DFT results

Within DFT (PBEsol), TaNb5W4Mo2 [#107] is found to have a mean atomic volume of 16.4 Å3/atom.

Within SOGGA, NaZr2TiF11 [#12] is found to have a max. atomic spin moment m_s of 1.495 Bohr magnetons.

The (0001) surface of AcAt3 [P63/m] (12.3 Å film) was studied in DFT (PBEsol), where its surface formation energy equals 0.28 J m⁻².

Within hybrid DFT (HSE06), Ti5Mo3 [#25] is found to have a mean atomic volume of 16.3 Å3/atom.